{"formula": "WC-type NbN", "case": "under +2.4% shear between [112̄0] and [0001]", "xc": "SOGGA", "density of states within about 0.2 eV of the Fermi level [states/eV per atom]": 0.125, "energy relative to the unstrained cell [meV/atom]": 4.592, "shear stress [GPa]": 5.790}
{"formula": "NaMgAs", "sg": "R-3m", "xc": "r²SCAN+rVV10", "remark": "doubtful: it includes the strain energy of another functional's geometry", "formation energy [eV per atom]": -0.8}
{"formula": "Ag4SiGeO6", "sg": "Cm", "xc": "DFT-HSE06", "calculated smallest direct gap [eV]": 1.295}
{"formula": "MnCo₅P", "sg": "P4/mmm", "xc": "DFT-HSE06", "remark": "doubtful", "volume [Å³ per atom]": 13}
{"formula": "BeGaAlTe₄", "sg": "I4̄", "case": "+1.6% biaxial strain parallel to (001), zero out-of-plane strain", "xc": "DFT-HSE06", "calculated smallest direct gap [eV]": 2.506, "energy relative to the unstrained cell [meV/atom]": 3.850, "mean in-plane stress, positive in tension [GPa]": 1.286}
{"formula": "Ti₂Ge", "sg": "P4/nmm", "xc": "r²SCAN+SOC", "volume [Å³ per atom]": 16}
{"formula": "Ba₂ZrTiO₆", "sg": "Fm3̄m", "xc": "r²SCAN0", "calculated smallest direct gap [eV]": 4.948}
{"formula": "GeCu2O4", "sg": "Fddd", "xc": "DFT-HSE06", "lattice constant a [Å]": 5.561, "lattice constant c [Å]": 9.913, "density [g/cm³]": 5.715, "mean distance to the nearest neighbour [Å]": 1.816, "shortest distance from Cu to its first shell of neighbours [Å]": 1.939, "longest distance from Cu to its first shell of neighbours [Å]": 1.939}
{"formula": "In5AsSb4", "sg": "I-4", "xc": "DFT-PBEsol", "lowest optical phonon at the zone centre (negative if imaginary) [cm⁻¹]": 47.26}
{"formula": "LaMn₂Si₂", "sg": "I4/mmm", "xc": "HISS", "remark": "doubtful; without LO-TO splitting", "highest zone-center phonon [cm⁻¹]": 360}
{"formula": "Mg₃Zn₂Te₅", "sg": "I4̄m2", "xc": "SevenNet-l3i5 (machine-learned potential)", "formation energy [eV per atom]": -0.7}
{"formula": "La₃NiAg₂", "sg": "P4/mmm", "xc": "DFT-r2SCAN", "remark": "without LO-TO splitting", "highest zone-center phonon [cm⁻¹]": 111}
{"formula": "Ca3Zn3S4Te2", "sg": "P3m1", "xc": "DFT-HSE06", "calculated smallest direct gap [eV]": 0.946, "hole mass (harmonic mean over directions) [m_e]": 0.709}
{"formula": "AgMg2GaO4", "sg": "I-42m", "case": "+2.25% shear strain between [001] and [100]", "xc": "DFT-r2SCAN", "energy relative to the unstrained cell [meV/atom]": 1.079, "shear stress [GPa]": 1.218}
{"formula": "Hg₃SeTe₂", "sg": "I4̄m2", "case": "under uniaxial strain of -2.25% in the [100] direction, other dimensions fixed", "xc": "TPSS", "calculated band gap [eV]": 0.0}
{"formula": "tetragonal SrHfO₃", "case": "+1% (001) biaxial strain", "xc": "PET-OMAD-S+D3(BJ) (machine-learned potential)", "volume [Å³ per atom]": 13}
{"formula": "NbTaSi2C4", "sg": "P3m1", "xc": "DFT-r2SCAN", "lattice constant a [Å]": 3.219, "lattice constant c [Å]": 10.97, "density [g/cm³]": 6.375, "mean distance to the nearest neighbour [Å]": 1.960, "shortest distance from Nb to its first shell of neighbours [Å]": 2.043, "longest distance from Nb to its first shell of neighbours [Å]": 2.209}
{"formula": "Rb2CdZnP2", "sg": "P-6m2", "xc": "PET-MAD-S 1.6+D3(BJ) (machine-learned potential)", "formation energy [eV per atom]": -0.5}
{"formula": "Ba₃AsCl₃", "sg": "Pm3̄m", "xc": "DFT (LDA)", "volume [Å³ per atom]": 36}
{"formula": "GeBi2Se4", "sg": "R-3m", "case": "at 1.5 GPa", "xc": "rVV10", "lowest optical phonon at the zone centre (negative if imaginary) [cm⁻¹]": 34.06}
{"formula": "Cs₃Ga₃Sb₂AsH₃", "sg": "R3", "xc": "MS1", "electron effective mass [electron masses]": 0.07}
{"formula": "Ga₄AsSb₃", "sg": "Pmm2", "xc": "DFT-PBEsol", "lowest optical phonon at the zone centre (negative if imaginary) [cm⁻¹]": 50.00, "mean lattice thermal conductivity at 300 K [W/(m K)]": 17.72, "mean lattice thermal conductivity at 300 K with a single isotope of each element [W/(m K)]": 17.99, "measured": "GaAs0.25Sb0.75 (alloy, F-43m): thermal conductivity 0.058 W/(cm K) (ceramic, 300 K, total, hot pressed)"}
{"formula": "RbCsTl₂BrCl₃", "sg": "Pm", "xc": "DFT-PBEsol", "elastic Debye temperature [K]": 125.5}
{"formula": "Al₂NP", "sg": "P3m1", "xc": "PET-OMat-S (machine-learned potential)", "bulk modulus [GPa]": 113}